Computed values

scalar-relativistic r²SCAN run on lutetium–bismuth neutral-atom pair in isolation, most stable electronic state found within the spin-unrestricted approach finished: number of excess majority-spin electrons at a distance of 1 Å = 2, number of excess majority-spin electrons at a distance of 1.1 Å = 2, number of excess majority-spin electrons at a distance of 1.2 Å = 2, number of excess majority-spin electrons at a distance of 1.3 Å = 2, number of excess majority-spin electrons at a distance of 1.4 Å = 2, number of excess majority-spin electrons at a distance of 1.5 Å = 0.00
RPBE + dilute-defect thermodynamics run on rhodium silicide (RhSi) (space group Pnma, orthorhombic), off-stoichiometric, +0.2 at.% Si (remark: the same calculation in r2SCAN missed its lab check on diffusion in compounds; a lower path may exist) finished: c-axis effective activation energy for diffusion mediated by Rh vacancies at 300 °C, E_f + Em = 3.66 eV, Q_eff ∥ c (300 °C, Rh antisite-vacancy pair, formation + migration) = 9.92 eV, Q_eff ∥ c (300 °C, Si antisite-vacancy pair, formation + migration) = 2.71 eV, effective Ea of diffusion by the divacancy mechanism at 300 °C, c direction, sum of formation and migration energies = 5.03 eV, Q_eff (Rh interstitial, ∥ c, 300 °C), formation plus migration = 6.17 eV
r²SCAN run on iron-doped wurtzite AlN (4.17% of cation sites), zero stress, one Al46Fe2N48 special quasirandom structure (SQS) finished: static dielectric constant perpendicular to c at fixed strain = 8.03, εzz (static, z ∥ c) at constant strain = 9.47
LAK on r²SCAN geometries run on amorphous In-Ga-Zn oxide (In:Ga:Zn = 2:2:1), In atom (bonded to 5 O and 1 H; to 5 O without the defect; 1.83 Å from the defect) at interstitial H (charge -1; as H on metal; nearest metals Zn at 1.8 Å, In at 1.8 Å, Ga at 2.5 Å, Ga at 3.1 Å and In at 3.2 Å) (remark: such values missed their lab check, which had only other elements; a learned potential made the glass; usually not the lowest form at this charge) finished: ¹¹⁵In nuclear quadrupole coupling constant (C_Q) = 236 MHz
B2GP-PLYP-D3(BJ)//ωB97X-D3(BJ) run on the gas-phase dissociative electron attachment e⁻ + MoF3 → MoF2⁻ + F (remark: not checked against measurements; a ground state's spin is unsure) finished: 0 K thermochemical limit for the reaction = 4.07 eV
ωB97M-V//ωB97X-D3(BJ) run on gaseous TeH(SiH3), name: hydrido(silyl)tellurium finished: E(cation//cation) − E(cation//neutral) = -0.19 eV
PBEsol ΔSCF on r²SCAN+rVV10 geometries run on Si-terminated bare CoSi2(111) surface (outermost trilayer Si-Co-Si), S atom (bonded to H and C, and to Co of the surface) of intact adsorbed EtSH, surface concentration Γ = 0.91 nm⁻² (remark: not checked against measurements) finished: core-level S 2p3/2 binding-energy shift (relative to S bonded to H and C in gaseous EtSH, after adding the adsorbate-free surface's work function) = -0.44 eV
r²SCAN + Boltzmann transport run on CaNi2Si (space group P63/mmc, hexagonal) (remark: this method missed its lab check) finished: electrical resistivity due to phonon scattering at 373 K, current along a = 10.7 μΩ·cm, ρc(373 K), phonon-limited = 62.5 μΩ·cm, average electrical resistivity over crystal directions at 373 K, phonon scattering only = 14.8 μΩ·cm
HSE06 on r²SCAN geometries run on amorphous In-Ga-Zn oxide (In:Ga:Zn = 4:2:3), In atom (bonded to 6 O; 3.80 Å from the defect) at an O vacancy (charge 0; the missing O was bonded to 3 In and 1 Zn; nearest metals In at 1.7 Å, In at 2.1 Å, Zn at 2.4 Å, In at 2.7 Å and Zn at 3.1 Å) (remark: such values missed their lab check, which had only other elements; a learned potential made the glass; it may ionize in a larger cell) finished: ¹¹⁵In nuclear quadrupole coupling constant (C_Q) = -127 MHz
HSE06 (relaxed in HSE06) run on interstitial hydrogen in amorphous indium gallium zinc oxide (In:Ga:Zn = 3:1:1), EF at CBM, ½H2 as reference state, 168-atom structure no. 3 (remark: a learned potential made the glass; not checked against measurements) finished: E_f at the most stable site (q = +1) = -1.30 eV, formation energy of the charge -1 defect at its most stable site, with only hydrides counted in the -1 state = 1.16 eV
HSE06 (partly with r²SCAN force constants) + T-matrix and Boltzmann transport run on monoclinic hafnium oxide (space group P21/c, monoclinic), Be_{Hf} defect, charge state -2, off-site Be (interstitial–vacancy-like), free-carrier scattering neglected, defect concentration 1×10²⁰ cm⁻³ (remark: the same calculation in r2SCAN missed its lab check on dopants that give free carriers; the host's anharmonic force constants fit less well than usual) finished: average phonon-defect scattering rate at 1.5 THz due to the mass difference only = 0.86 ns⁻¹, average phonon-defect scattering rate at 2 THz due to the mass difference only = 2.6 ns⁻¹, average phonon-defect scattering rate at 3 THz due to the mass difference only = 14 ns⁻¹, average phonon-defect scattering rate at 4 THz due to the mass difference only = 38 ns⁻¹, average phonon-defect scattering rate at 6 THz due to the mass difference only = 53 ns⁻¹, average phonon-defect scattering rate at 8 THz due to the mass difference only = 17 ns⁻¹
r²SCAN on r²SCAN+rVV10 geometries run on α-cristobalite SiO2(101) with 2.4 OSiMe3 and 2.4 OH per nm², surface Si atom (bonded to O and 2 C, and to O of the adsorbate; 1.3 Å below the adsorbate-free surface's top heavy atom) beside reacted MeCHO (turned into C3H7O (with CH3 from the slab, on Si)), coverage 0.61 per nm² (remark: one of several forms of this termination; other products may be lower) finished: ground-state QTAIM charge of Si = 3.01 e, Bader charge on Si in the core-hole state, including the charge of the hole = 2.60 e